Calculations on the reaction BCl3(g) → BCl2* + Cl* (dissociative adsorption; BCl2 goes to the Ge atom and Cl to the Sn atom) at neighbouring atoms of two dimers in one row (bare Ge and bare Sn) on otherwise hydrogen-terminated Ge(001) 2x1 surface (A = 2.56 nm² per surface cell) with rev-vdW-DF2//r2SCAN+rVV10 (remark: not checked against measurements) yield an energy of the product relative to the separated reactants of -1.21 eV. Calculations on the recoil ejection of Ru from the surface of initially clean Ru(0001) surface with O at a coverage of 4.0 × 10¹⁴ cm⁻² (Ru given momentum along the outward surface normal, 9 Ru-Ru and 1 Ru-O bonds to the rest of the surface, Δz = 1.13 Å below the highest atom, 0.76 nm² cell, 0 K) with r2SCAN molecular dynamics (remark: this method missed its lab check on differences between elements' cohesive energies; it probably has to squeeze past another atom) yield a recoil energy at the ejection threshold of 9.36 eV and a minimum recoil energy for ejection over the removal energy at frozen geometry of 1.08. Calculations on vanadium interstitial in amorphous ZrB2 (starting positions at the largest voids, after relaxation, mean over sites) with r2SCAN (remark: a learned potential made the glass) yield a QTAIM charge of V at the equilibrium position of 0.70 e, a volume of the Bader basin of V at its resting site of 11.5 Å3, a magnetic moment of V at rest of 0.6 Bohr magnetons and a relaxed NN distance around V of 2.14 Å. With r2SCAN, we obtain for an O atom (bonded to 3 Ga at 1.83 to 1.88 Å) in amorphous Ga-Zn oxide (Ga:Zn = 5:1) (defect-free, quenched sample 4) (remark: such values missed their lab check; a learned potential made the glass) a ¹⁷O QCC (C_Q) of 5.41 MHz and an asymmetry parameter of the nuclear quadrupole interaction of 0.55. Calculations on a Ga atom (bonded to 4 O; 3.82 Å from the defect) at an O vacancy (charge 0; the missing O was bonded to 3 In; nearest metals In at 1.7 Å, In at 1.9 Å, In at 2.0 Å, In at 3.6 Å and Zn at 3.7 Å) in amorphous 3:1:1 indium-gallium-zinc oxide with r2SCAN (remark: such values missed their lab check; a learned potential made the glass) yield a NQCC C_Q for Ga-71 of 21.2 MHz and an asymmetry parameter of the nuclear quadrupole interaction of 0.23. With r2SCAN+rVV10, we obtain for the band of the symmetric C-H stretch of CH3 bonded to Ir (one mode per cell) at the reacting site before the step Me* → CH2* + H* (earlier: Me is adsorbed alone) on bare Ir(111) (1.0 nm² cell) (remark: not checked against measurements) an out-of-plane IR intensity per cell of 4.5 km/mol. With r2SCAN+rVV10, we obtain for a top Cu atom (originally bonded to 4 Cl) carrying 2 PEt3 on CuCl2 surface with (001) orientation (surface area of 1.67 nm² per cell) (remark: a lower magnetic state may exist; a state may be metastable; a structure isn't fully relaxed; another spin state is close in energy; includes a change of distant moments; its electronic state is in doubt) a Cu Bader charge of 0.68 e, a Q_Bader(ligands, total) of 0.76 e, a displacement of the Cu atom away from the surface of 2.90 Å, a shortest Cu–surface bond length of 2.35 Å and a remaining surface coordination of the Cu atom, ligands excluded of 2. With HSE06 on r2SCAN geometries, we obtain for a Ga atom (bonded to 5 O at 1.87 to 2.01 Å) in amorphous 2:1:2 indium-gallium-zinc oxide (quenched, defect-free, sample ID 7) (remark: such values missed their lab check; a learned potential made the glass) a NQCC C_Q for Ga-71 of 12.4 MHz. Calculations on Mo(100) with F at the transition state for inward diffusion (1.3 × 10¹⁴ F atoms/cm², between the preferred adsorption site and the preferred site up to 2.15 Å below the surface) with rev-vdW-DF2 yield a lower transverse-mode frequency of fluorine in the rigid-lattice approximation of 439 cm^-1 and a higher frequency of the two F modes orthogonal to the reaction coordinate in a rigid host of 549 cm^-1. With r2SCAN, we obtain for a Zn atom (bonded to 5 O; 3.58 Å from the defect) at an O vacancy holding one H (charge -1; as H on metal; the missing O was bonded to 1 In and 3 Zn; nearest metals In at 1.5 Å, Zn at 1.8 Å, Zn at 1.9 Å, Zn at 2.2 Å and In at 3.3 Å) in amorphous In-Zn mixed oxide with a molar In-to-Zn ratio of 1:3 (remark: not checked against measurements; a learned potential made the glass; it may ionize in a larger cell; metals trap two of the electrons, and in HSE06 such forms are almost never as stable as charge +1; without the cell's charged background, about 0.2 eV higher per unit of positive charge; with the core hole its sign may differ) a Zn 1s BE shift (initial state only) vs. mean Zn BE of the defect-free film of 0.11 eV and a Zn 1s binding energy shift in the initial-state approximation, relative to the same atom without the defect of -0.22 eV. Calculations on the etch step (*Si)2(*SiI)SiI + MeOH(g) → (*Si)2(*SiI)Si(OCH3) + HI(g) (MeOH replacing I) on I-terminated Si(100)-(2×1) (one I per dimer atom) (simulation cell of 1.18 nm²) with r2SCAN+rVV10 (remark: includes the strain of a crowded layer; its k-points omit Γ, so the gap may be too wide) yield a calculated thin-slab energy gap before the reaction step, taking surface states into account of 1.40 eV. With r2SCAN, we obtain for interstitial H near the amorphous Al2O3/β-Ga2O3(-201) interface (0.2 Å into the β-Ga2O3 from interface 1, bonded to 1 O at charge +1, bonded to 3 Al at charge -1, Fermi level at the VBM of β-Ga2O3, against H2 molecules) (remark: one site in one model; not checked against measurements) a formation energy of the 0 charge state of 2.63 eV and a formation energy of the -1 charge state of 4.63 eV. With r2SCAN, we obtain for C diffusion along the Σ7 (111) twist grain boundary in fcc Cu (remark: this method missed its lab check) an activation energy for diffusion along [3-2-1] (including any defect formation energy) of 0.78 eV, an activation energy for diffusion along [14-5] (including any defect formation energy) of 0.78 eV, a change in diffusion activation energy from bulk to boundary (direction of lowest activation energy) of -0.38 eV and an activation energy in the easiest direction minus the bulk value, plus the segregation energy of -0.96 eV. Calculations on CH3 adsorbed on Al-terminated θ-CuAl2(001) precovered with 2.2 hfac per nm² (1.83 nm² cell, hfac: hexafluoroacetylacetonate) with optB88-vdW//rev-vdW-DF2 (remark: the same calculation in rev-vdW-DF2 missed its lab check on clean surfaces; the surface itself rearranges; the layer rearranges into a lower form than its reference; the search may have missed a lower arrangement of the layer; the clean surface's cell may differ in width) yield an adsorption energy penalty vs. the clean surface (positive = weaker binding) of 0.01 eV. Calculations on the reaction of SiCl2F2 with HF to form SiClF3 and HCl in the gas phase with CCSD(T)//ωB97X-D3(BJ) yield a ΔH of reaction at 298 K of -59.1 kJ mol⁻¹. Calculations on lanthanum and silicon co-doped monoclinic HfO2 (P21/c) on 12.5% and 6.25% of cation sites respectively, with 3.12% of O sites vacant for charge compensation (stress-free, Hf26La4Si2O62 SQS supercell, one configuration) with HSE06 (remark: not checked against measurements; the monoclinic phase is strongly distorted; a more distorted form of the stress-free monoclinic phase is lower) yield a calculated E_g (counting any defect levels) of 5.47 eV. Calculations on the etch step (*Si)3CH + OH(g) → (*Si)3C• + H2O(g) (OH• taking H) on 4H-SiC(000-1) with one H on each top C atom (surface area of 0.98 nm² per cell) with HSE06-D3(BJ)//r2SCAN+rVV10 with a CCSD(T) cluster correction (remark: this method missed its lab check on barriers; no saddle was found; on the hexagonally stacked one of this polytype's two terraces; semilocal DFT tends to lower or remove radicals' barriers) yield an E_a,overall (largest rise from any state to a later one, incl. desorption) of 0.27 eV. Calculations on a Zn-on-N substitution (Zn_{N}) in tantalum mononitride (TaN) (P-62m) (chemical-potential range limited by precipitation of the pure elements or by vacancies forming spontaneously, without other compounds as competing phases) with optB86b-vdW on r2SCAN geometries (remark: not checked against measurements; may not be converged with the cell's size) yield a dissolution energy of Zn from bulk Zn (Ta-rich) of 5.31 eV and a dissolution energy of Zn from bulk Zn (N-rich) of 7.99 eV. With HSE06 on r2SCAN geometries, we obtain for an O atom (bonded to 3 Ga; 2.84 Å from the defect) at an O vacancy holding one H (charge +1; as H on metal; the missing O was bonded to 3 Ga; nearest metals Ga at 1.9 Å, Ga at 1.9 Å, Ga at 2.6 Å, In at 3.2 Å and Ga at 3.3 Å) in amorphous In-Ga oxide (In:Ga = 1:2) (remark: such values missed their lab check; a learned potential made the glass) a ¹⁷O QCC (C_Q) of 6.25 MHz. Calculations on the etch step (*N)2SiF2 + CHF3(g) → (*N)SiF3 + *N(CHF2) (CHF3 breaking the Si-N back bond; once the site has reacted with 1 HF; the site also has a dative bond to *NH2) on β-Si3N4(0001) with 6.0 NH2 and 6.0 NH per nm² (1.50 nm² cell) with HSE06-D3(BJ)//r2SCAN+rVV10 (remark: not checked against measurements; other bonds change too) yield a reaction energy from separated reactants to product at the most favorable site found of 0.09 eV. Calculations on antipolar orthorhombic (Pbca) Hf0.5Zr0.5O2 with Al on 6.25% of the cation sites and W on 3.12% of the cation sites (stress-free, one quasi-random Zr15Hf14Al2WO64 cell) with r2SCAN (remark: not checked against measurements) yield a shortest lattice parameter of the pseudocubic cell of 4.996 Å, a b_pc (a_pc ≤ b_pc ≤ c_pc) of 5.062 Å and a largest pseudocubic lattice parameter of 5.219 Å. With PBEsol ΔSCF on r2SCAN+rVV10 geometries, we obtain for an N atom (in C2H6N; bonded to 2 C, and to Al of the surface) of reacted Sn(NMe2)4 (split into C4H12N2Sn (on Al and N), C2H6N (on Al and N) and C2H6N (on Al)) on clean AlN(10-10) (θ = 0.59 nm⁻²) (remark: not checked against measurements; other products may be lower) a N 1s BE shift vs. N bonded to 2 C and Sn in Sn(NMe2)4(g) of -0.72 eV. With HISS, we obtain for an O vacancy near the interface of amorphous Al2O3 on ZnO(11-20) (1.3 Å into the amorphous Al2O3 from interface 2, at a site bonded to 2 Al + 1 Zn, Fermi level at the VBM of ZnO, against O2 molecules) (remark: one site in one model; a lower structure may be missing; not checked against measurements) a formation energy of the +2 charge state of -2.49 eV. With ωB97M-V//r2SCAN+rVV10, we obtain for the reaction HfH2* + F* + SiH4(g) → HfH3* + SiH3F(g) at a top Hf atom (originally bonded to 6 F; already out on the surface, 6.3 Å from its lattice site) on fluorinated (-111)-oriented slab of monoclinic HfO2 with 18.3 × 10¹⁴ fluorine atoms per cm² (after surface restructuring, in a cell of 1.31 nm²) (remark: not checked against measurements; includes a rearrangement of the surface; the surface has many rebuilt forms, and lower ones may exist; the surface is metastable, as it has a lower form) a ΔE_uptake of the ligand of 0.63 eV.